Simulation summary

[r²SCAN] monoclinic In4Ga3P6As (No. 8): lattice constant a = 17.73 Å, lattice constant b = 4.052 Å, lattice constant c = 9.945 Å
[HSE06] SrCd2Sb2, (11-20)-oriented slab, t ≈ 9 Å, outermost Sb atoms replaced with P: theoretical smallest direct gap = 1.143 eV
[PBE] triclinic SiO2 (No. 1), neutral interstitial hydrogen (H_i), 24-atom supercell, O-rich conditions: defect formation energy = 2.25 eV
[LDA] In2Ga4SeS5, neutral Ga vacancy (site 3 of 4) in a sheet, 36-atom cell: work function = 5.96 eV
[LAK] cubic MgCdCr4Se8 (No. 216): largest spin moment on one atom = 3.191 μB, energy of mixing from CdCr2Se4 and MgCr2Se4 in the Fd-3m structure = 1.389 meV/atom
[r²SCAN] tetragonal BaPtSi3 (No. 107), neutral interstitial carbon (C_i), 25 atoms per supercell: density of states within about 0.4 eV of the Fermi level = 0.316 states/eV per atom
[HSE06@PBE] chalcopyrite MgSnAs2 (No. 122): theoretical smallest direct gap = 1.156 eV
[PET-MAD-S 1.6 (machine-learned potential)] tetragonal SrCa2F6 (No. 139): lowest optical phonon at the zone centre (negative if imaginary) = 105.3 cm⁻¹
[HSE06] RuSeTe (Pmn21), (100) surface, 9.9 Å film (remark: doubtful: the step to a band edge, which was taken from another method's bands, may not hold here): electron affinity = 4.72 eV
[MS2] rhombohedral ordered AlP0.2As0.8 (No. 160), (11-20) facet, 8.0-Å-thick slab: ionization potential = 5.74 eV
[PBE+D3(BJ)] In9Al2GaTe3Se9 (P31m): energy of formation = -0.43 eV per atom
[HSE06@PBE] R-Nb2O5 (No. 12), (100) facet, 19.3-Å-thick slab: electron affinity = 3.74 eV [observed: Nb2O5 (phase not stated): electron affinity 4.33 eV]
[PW91] PtZnGa8, (010)-oriented slab, thickness ≈ 12 Å, indices referred to the ordered cell, Al substituted for the outermost Ga: theoretical band gap = 0.00 eV
[PBE] scotlandite (PbSO3), (010) facet, 10.6-Å-thick slab: electron affinity = 2.91 eV
[MACE-MPA-0 (machine-learned potential)] tetragonal NbP (No. 109), (110) facet, 8.2-Å-thick slab: surface energy = 1.85 J/m²
[PBE+D3(BJ)] W2MoS4Se2 (Cm), sheet, 1 layer: theoretical smallest direct gap = 1.749 eV
[PBE] wurtzite BeO (No. 186), (10-10) facet, 9.3-Å-thick slab: electron affinity = 1.38 eV [observed: BeO (P63mc): electron affinity 1.5 eV]
[r²SCAN] trigonal Mg2Zn4S3Se3 (No. 156), aluminum dopant on a zinc site (Al_Zn) (site 2 of 4), site fraction 1/12: lattice constant a = 3.984 Å, lattice constant c = 19.59 Å, mean distance from the doped site to its 4 nearest neighbours = 2.346 Å, change in volume per atom = 1.183 %
[EAM (force field)] α-Zr (No. 194), (10-11) facet, 12.1-Å-thick slab: surface energy = 1.34 J/m² [observed: Zr (α (hcp), P63/mmc): mean surface energy 1.9 J/m²]
[PBE] rutile (TiO2), (110) facet, 16.2-Å-thick slab: theoretical smallest direct gap = 1.669 eV [observed: bulk TiO2 (rutile, P42/mnm): smallest direct gap 3.2 eV]
[LDA] rhombohedral Cu3Zn (No. 166), (11-20) facet, 6.4-Å-thick slab: surface energy = 1.85 J/m²
[r²SCAN] AlB2-type HfB2 (P6/mmm), (11-20) surface, 6.3 Å film: density of states within about 0.2 eV of the Fermi level = 0.326 states/eV per atom
[MACE-MPA-0+D3(BJ) (machine-learned potential)] cubic KNaTaNbO6 (No. 216): energy of formation = -2.74 eV per atom
[LDA] tetragonal ordered W0.5Mo0.5O3 (No. 103): theoretical band gap = 0.68 eV
[PBE+D3(BJ)] trigonal HfTiPtSe6 (No. 156), neutral titanium vacancy defect (Vac_Ti), 36 atoms per supercell: density of states within about 0.4 eV of the Fermi level = 0.301 states/eV per atom
[PBEsol] orthorhombic Fe2Co (No. 69): energy of formation = 0.01 eV per atom
[PBEsol] tetragonal CeLaSb2Te2 (No. 99): largest spin moment on one atom = 0.468 μB
[optB88-vdW] trigonal ordered In0.5Al0.5Sb (No. 156), neutral aluminum on the antimony site (Al_Sb) (next to 1 Al and 3 In), 36 atoms per supercell (remark: doubtful): net spin moment of the cell = 0.169 μB, largest spin moment on one atom = 0.038 μB
[LDA] orthorhombic PtGe2 (No. 58), (010) facet, 9.3-Å-thick slab: work function = 4.92 eV
[PW91] orthorhombic ordered NbAs0.5P0.5 (No. 44), (010) facet, 3.4-Å-thick slab: ionization potential = 4.89 eV
[PBE+D3(BJ)] trigonal TiS2 (No. 164), freestanding sheet, 3-layer stack: work function = 5.84 eV
[PBEsol] sudburyite (PdSb), (11-20) facet, 4.1-Å-thick slab: mean distance to the nearest neighbour = 2.608 Å, distance between the film's outermost nuclei = 2.631 Å, shortest distance between two atoms = 2.608 Å